DFT results

* nickel monoaluminide (space group #221), dissolved Cu, chemical potentials bounded by the elemental phases or spontaneous vacancy formation, competing compounds not considered: RPBE on r2SCAN geometries (remark: the same calculation in r2SCAN missed its lab check) Ni-rich equilibrium activation enthalpy of diffusion via V_Al, with its most stable site as the zero of energy 2.79 eV, activation energy for Al-vacancy-mediated diffusion at equilibrium under Al-rich conditions, referenced to the most stable site 4.99 eV
* copper dialuminide (space group #140), dissolved Rh, chemical potentials bounded by the elemental phases or spontaneous vacancy formation, competing compounds not considered: optB86b-vdW on r2SCAN geometries (remark: the same calculation in r2SCAN missed its lab check; this route is in doubt) Cu-rich equilibrium activation enthalpy of diffusion via V_Al, with its most stable site as the zero of energy 2.65 eV, activation energy for Al-vacancy-mediated diffusion at equilibrium under Al-rich conditions, referenced to the most stable site 3.61 eV
* Al3Sc (space group Pm-3m), dissolved Au, rich limits set by the pure elements or spontaneous vacancies, ignoring other compounds: r²SCAN (remark: this method missed its lab check) activation energy for Al-vacancy-mediated diffusion at equilibrium under Al-rich conditions, referenced to the most stable site 2.68 eV, Sc-rich equilibrium activation enthalpy of diffusion via V_Al, with its most stable site as the zero of energy 2.03 eV